Compound & Case & Method & Remark & Activation barrier from the separately adsorbed reactants [eV] \\
\hline
reaction Ir(C2H4)2(Cp)* + H* → Ir(C2H4)2* + CpH* on Ir(111) & - & rev-vdW-DF2 & this method missed its lab check; the path may rise further; only an estimate, as no saddle converged & 1.22 \\
surface reaction SiH$_{4}$(ads) + Br(ads) → SiH$_{3}$(ads) + HBr(ads) on Mo(110) bearing 6.2 preadsorbed Br per nm² & slab area 1.12 × 10⁻¹⁴ cm² per cell & rev-vdW-DF2 & this method missed its lab check on clean surfaces' barriers; an adsorbed state may be short-lived; it may split as it lands; the barrier may be too high, as the path starts above the reactants' lowest state; only an estimate, as no saddle converged; further bonds break past the saddle & 2.24 \\
the reaction SiCl* + H* → HCl* + Si* on Si-terminated tetragonal MoSi2(112) & - & rev-vdW-DF2 & this method missed its lab check; the surface itself rearranges & 1.51 \\
the reaction Ru(Cp)* + H* → Ru* + CpH* on Ru(10-15) & - & RPBE//rev-vdW-DF2 & the saddle is only one stage's, and another may be higher; the barrier may be far too high, as the path may not begin at the reactant's lowest pose; DFT didn't follow the whole path & 1.61 \\